At the RPBE level, near-interface Si dangling bond (back bonds: 2 Si, 1 O) in HfO2 on Si(001) (0.4 Å into the Si from interface 1, the upper (001) face of Si against HfO2, total charge 0, reaction: Si• + H2S → Si-SH + H) (remark: one path at one site in one model; the bonds that change differ from those named; the released atom ends up bonded, not free; not checked against measurements) shows an energy of the transition state relative to the neutral dangling bond alone and H2S in the gas of 1.28 eV and an energy of the final state relative to the neutral dangling bond alone and H2S in the gas of 1.07 eV.